| formula | space group | method | heat of formation [eV/atom] |
|---|---|---|---|
| trigonal ZnAu2Sc3 | P-3m1, no. 164 | DFT-r2SCAN | -0.71 |
| orthorhombic NiP3O9 | Pbcm, no. 57 | r2SCAN+U | -2.08 |
| tetragonal Ga2TiZr2 | P4/mbm, no. 127 | DFT-r2SCAN | -0.61 |
| monoclinic FrAlF4·2H2O | C2/c, no. 15 | DFT-r2SCAN | -2.34 |
| trigonal Ga2HgRbI8 | P-3, no. 147 | r2SCAN+rVV10 | -0.66 |
| rhombohedral InK4I5 | R-3m, no. 166 | r2SCAN+rVV10 | -1.44 |
| orthorhombic SnNi2Sc2 | Immm, no. 71 | DFT-r2SCAN | -0.57 |
| triclinic TlSO5H | P1, no. 1 | DFT-r2SCAN | -1.18 |
| TiSeS | P21/m | r2SCAN+rVV10 | -1.41 |
| hexagonal Ni4SrBaGe2 | P-6m2, no. 187 | DFT-r2SCAN | -0.39 |
| monoclinic Al2Te2IBr | Cm, no. 8 | r2SCAN+rVV10 | -0.74 |
| orthorhombic CuPtSc | Cmcm, no. 63 | DFT-r2SCAN | -0.81 |